the reaction HCOOH* → HCO* + OH* on Ru(0001) precovered with 5.9 Cl per nm², 1.02 nm² cell by optB88-vdW//rev-vdW-DF2 (remark: the same calculation in rev-vdW-DF2 missed its lab check on clean surfaces' barriers; the barrier may be too high, as the path starts above the reactants' lowest state; any barrier to entering the layer is left out) => saddle-point energy with respect to the gaseous reactant -0.05 eV
reaction Ni(CH2CHCH2)(Cp)* → Ni(CH2CHCH)(Cp)* + H* on Si-terminated NiSi2(111) precovered with 5.2 I per nm², in-plane cell area 1.15 nm² by rev-vdW-DF2 (remark: this method missed its lab check on clean surfaces' barriers; the barrier may be too high, as the path starts above the reactants' lowest state; the barrier may be too low, as DFT didn't follow the whole path; any barrier to entering the layer is left out) => saddle-point energy with respect to the gaseous reactant -0.14 eV
reaction Cu(hfac)(cod)* → Cu(cyclo[CCH2CH2CHCHCH2CH2CH])(hfac)* + H* on Al-terminated θ-CuAl2(001) precovered with 21.9 Cu per nm², 1.83 nm² cell, cod: 1,5-cyclooctadiene, hfac: hexafluoroacetylacetonate by optB88-vdW//rev-vdW-DF2 (remark: the same calculation in rev-vdW-DF2 missed its lab check on clean surfaces' barriers; the surface itself rearranges; counts from the reactant's rearranged layer; the layer is metastable) => saddle-point energy with respect to the gaseous reactant -1.34 eV
dissociation of adsorbed Mo(N(CH$_3$)$_2$)4 into adsorbed Mo(N(CH$_3$)$_2$)3 and adsorbed N(CH$_3$)$_2$ on Mo(321) carrying 10.8 O atoms per nm², in-plane cell area 1.67 nm² by rev-vdW-DF2 (remark: this method missed its lab check on clean surfaces' barriers; the barrier may be far too high, as the path may not begin at the reactant's lowest pose; the layer rearranges into a higher form than its reference, and a lower one may exist) => saddle-point energy with respect to the gaseous reactant -2.65 eV
elementary step Ir(CH$_2$CHCH$_2$)(CO)$_3$* → Ir(CO)$_3$* + CH$_2$CHCH$_2$* on Ir(211) at an O precoverage of 7.7 nm⁻², in-plane cell area 1.82 nm² by RPBE//rev-vdW-DF2 (remark: the barrier may be too high, as the path starts above the reactants' lowest state; a lower path may have been missed) => saddle-point energy with respect to the gaseous reactant 1.91 eV
(CH$_3$)$_3$CNH$_2$* dissociation to CH$_3$C(CH$_2$)(CH$_3$)NH$_2$* and H* on Rh(111) with 1.9 preadsorbed methylcyclopentadienyl groups per nm², in-plane cell area 1.57 nm² by RPBE//rev-vdW-DF2 (remark: any barrier to entering the layer is left out) => saddle-point energy with respect to the gaseous reactant 1.32 eV
SiH$_3$CH$_3$* → SiH$_2$CH$_3$* + H* on tetragonal MoSi$_2$(112), Si-terminated, 1.8 C$_6$H$_6$ nm⁻² precoverage, in-plane cell area 1.65 nm² by optB88-vdW//rev-vdW-DF2 (remark: the same calculation in rev-vdW-DF2 missed its lab check on clean surfaces' barriers; any barrier to entering the layer is left out) => saddle-point energy with respect to the gaseous reactant 0.11 eV